{"formula": "bare alpha-Al₂O₃ (0001)", "case": "surface Al atom (bonded to 3 O, and to C of the adsorbate; 0.3 Å above the adsorbate-free surface's top heavy atom) beside intact adsorbed benzene, 0.73 nm⁻² coverage", "xc": "PBEsol ΔSCF on r2SCAN+rVV10 geometries", "remark": "its calibration, in a metal, may not carry over", "binding energy Eb of the aluminum 2p3/2 level with respect to the vacuum level of the surface without adsorbates (calibrated to one measured line) [eV]": 78.45}
{"formula": "clean AlN(101̄0) surface", "case": "surface Al atom (bonded to 3 N, and to P of the adsorbate; level with the adsorbate-free surface's top heavy atom) beside intact adsorbed PH3, 1.08 nm⁻² coverage", "xc": "r2SCAN ΔSCF on r2SCAN+rVV10 geometries", "remark": "its lab check passed, but had no case like this; its calibration, in a metal, may not carry over", "binding energy Eb of the aluminum 2p3/2 level with respect to the vacuum level of the surface without adsorbates (calibrated to one measured line) [eV]": 77.93}
{"formula": "clean NiAl(110) surface", "case": "surface Al atom (bonded to 6 Ni and Al, and to N of the adsorbate; 0.3 Å above the adsorbate-free surface's top heavy atom; one of 2 alike) beside intact adsorbed Sn(NMe2)4, 1.08 nm⁻² coverage", "xc": "RPBE ΔSCF on r2SCAN+rVV10 geometries", "remark": "its lab check passed, but had no case like this; partly dissociated, with a bond stretched by over 18%; its calibration, in a metal, may not carry over", "Al 2p3/2 core-electron binding energy (CEBE) from EF on a scale anchored to one measured line [eV]": 72.70}
{"formula": "clean RuAl(110) surface", "case": "surface Al atom (bonded to 6 Ru and 4 Al, and to Pt of the adsorbate; 0.2 Å below the adsorbate-free surface's top heavy atom; one of 2 alike) beside intact adsorbed Pt(MeCp)Me3, 1.00 nm⁻² coverage", "xc": "r2SCAN ΔSCF on r2SCAN+rVV10 geometries", "remark": "its lab check passed, but had no case like this; partly dissociated, with a bond stretched by over 18%; its calibration, in a metal, may not carry over; at best metastable, as a reacted form is lower", "Al 2p3/2 core-electron binding energy (CEBE) from EF on a scale anchored to one measured line [eV]": 71.80}